DFT results

Q: What does MS-PBEl give for Ag3 K1 S2 Se2 Zr1 [Cmm2]?
A: The mean atomic volume is 28.9 Å³ per atom.

Q: What does PET-OMAD-S (machine-learned potential) give for Al1 Sb2 Y6 [P-62m]?
A: The mean atomic volume is 27.2 Å³ per atom.

Task: estimate the CHGNet 0.3.0+D3(BJ) (machine-learned potential) result for O8 Si1 Sr1 V2 [P-3].
Answer: mean atomic volume 12.8 Å³ per atom

Q: What does DFT (PBEsol) give for Pd3 Sc2 Zr1 [P4/mmm]?
A: The mean atomic volume is 17.5 Å³ per atom.

Task: estimate the hybrid DFT (HSE06) result for Mg2Sc2Pd5Pt7 [I-42m].
Answer: mean atomic volume 15.4 Å³ per atom

Q: What does DFT (r2SCAN) give for Al4 As1 P3 [Pm-3m]?
A: The mean atomic volume is 16.6 Å³ per atom.

Q: What does DFT (PBEsol) give for Ga2 Hf1 Zn1 [P4/mmm]?
A: The mean atomic volume is 16.1 Å³ per atom.

Q: What does hybrid DFT (HSE06) give for Ta6SnAu [Pm-3]?
A: The mean atomic volume is 18.1 Å³ per atom.

Q: What does DFT (r2SCAN) give for Nb3 Pt8 Ta1 [Immm]?
A: The mean atomic volume is 16.2 Å³ per atom.

Q: What does DFT (PBEsol) give for Ti3MoAl2 [P-3m1]?
A: The mean atomic volume is 15.6 Å³ per atom.

Q: What does DFT (PBEsol) give for Ag3 Au1 Rh2 Zn6 [I4mm]?
A: The mean atomic volume is 14.5 Å³ per atom.

Task: estimate the PET-MAD-S 1.6 (machine-learned potential) result for Cu4 Li3 [C2/m].
Answer: mean atomic volume 12.1 Å³ per atom